Q: What does transition-state theory on ωB97M-V//r2SCAN+rVV10 give for the reaction O-H* + Ru(EtCp)2 → O-Ru(EtCp)* + EtCpH (Ru(EtCp)2 = bis(ethylcyclopentadienyl)ruthenium) on monoclinic HfO2(-111) hydroxylated to 2.3 OH/nm² at terminal sites and 2.3 OH/nm² at bridging sites (1.31 nm² cell, gas at 10 Pa) (remark: r2SCAN+rVV10 missed its lab check on sticking probabilities; an upper limit)?
A: The log10 of the net rate per site in s⁻¹, ignoring competing reactions (150 °C) is -16.4, the log10 of the net rate per site in s⁻¹, ignoring competing reactions (250 °C) is -13.1, the log10 of the net rate per site in s⁻¹, ignoring competing reactions (350 °C) is -11.1 and the log10 of the net rate per site in s⁻¹, ignoring competing reactions (450 °C) is -9.7.